Simulation summary

[EAM (force field)] FeCu₈ (space group I4/mmm): lowest zone-center optical phonon frequency (negative if imaginary) = 131.1 cm-1
[PBEsol] Y₂Co₃NiSi₄ (space group C222): theoretical density = 6.109 g/cm³, average nearest-neighbor distance = 2.396 Å, unit cell dimension a = 5.439 Å, cell length b = 9.660 Å, c-axis lattice parameter = 5.439 Å, average of the 16 shortest interatomic distances from the Y site = 3.036 Å
[PBEsol] Na₂PdS₂ (space group Cmc2₁): atomic volume = 19.7 A^3/atom
[r2SCAN+SOC] Ta₃W₄ (space group I4/mmm) (remark: doubtful: it includes the strain energy of another functional's geometry): formation energy = -0.11 eV per atom
[mBEEF] MgMoF₆ (space group P3̄1c) (remark: doubtful: it includes the strain energy of another functional's geometry): formation energy = -3.09 eV per atom
[LDA] Ni₃In (space group P6₃/mmc): electronic DOS in a window of about ±0.2 eV centered on the Fermi energy = 1.274 states/eV per atom, degree of spin polarisation around E_F = -22.87 %, largest on-site spin moment = 0.125 μ_B
[MACE-MPA-0 (machine-learned potential)] Zr₃Pd₂PtIn₃ (space group P6̄2m): bulk modulus B_0 = 113 GPa
[PET-OMat-S (machine-learned potential)] Sc₂Pb₃Ge (space group Pm) (remark: without LO-TO splitting): highest-frequency Γ mode without LO–TO splitting = 189 cm-1
[MS-PBEl] EuAg2GeSi (space group I4mm): magnetic moment per atom = 1.36 μ_B/atom
[rVV10] C₂₀H₁₆Br₂ (space group P1̄), under biaxial strain of +1.6% in the (001) plane, other dimensions fixed: computed direct gap E_g,dir = 2.971 eV
[PBEsol] TiNiCu2 (space group F-43m): atomic volume = 12.1 A^3/atom
[OFR2] BaSrIrMg (space group R3m): computed bandgap = 0.00 eV
[r2SCAN] HfWSi (space group P6̄2m): theoretical density = 13.21 g/cm³, average nearest-neighbor distance = 2.618 Å, unit cell dimension a = 7.016 Å, c-axis lattice parameter = 3.453 Å, average of the 4 shortest interatomic distances from the W site = 2.572 Å
[SevenNet-0 (machine-learned potential)] Sn₂PbSi₅ (space group Cmm2) (remark: doubtful: it relaxed to a cell whose proportions differ from the given one's by over 8%): lowest zone-center optical phonon frequency (negative if imaginary) = 45.95 cm-1
[HSE06] HfTi₄N₅ (space group I4/mmm): electronic DOS in a window of about ±0.2 eV centered on the Fermi energy = 0.327 states/eV per atom
[r2SCAN] Cs₂InSb (space group P2₁/m), uniaxial [010] strain of -1%: harmonic average of the effective mass of holes over crystal directions = 1.238 m₀, strain energy = 0.425 meV per atom, uniaxial normal stress (compression negative) = -0.277 GPa